{"compound": "ordered In0.2Ga0.8As", "space_group": "R3m", "method": "r²SCAN", "CBM effective mass [m0]": 0.04}
{"compound": "KRbSe4SrZn2", "space_group": "Cm", "method": "optB88-vdW", "CBM effective mass [m0]": 0.21}
{"compound": "CdCl6Na2Sr", "space_group": "Fm-3m", "method": "optB88-vdW", "CBM effective mass [m0]": 0.43}
{"compound": "AsMgPSn", "space_group": "I212121", "method": "DFT-LDA", "CBM effective mass [m0]": 0.09}
{"compound": "S4TeTl2", "space_group": "I4/m", "method": "mBJ", "CBM effective mass [m0]": 0.50}
{"compound": "HgO4WZn", "space_group": "Cc", "method": "GGA-PBEsol", "CBM effective mass [m0]": 0.65}
{"compound": "O5Sc2Sr2", "space_group": "C2/m", "method": "r²SCAN+D3(BJ)", "CBM effective mass [m0]": 0.91}
{"compound": "ordered Cd0.8Zn0.2S", "space_group": "R3m", "method": "r²SCAN+D4", "CBM effective mass [m0]": 0.16}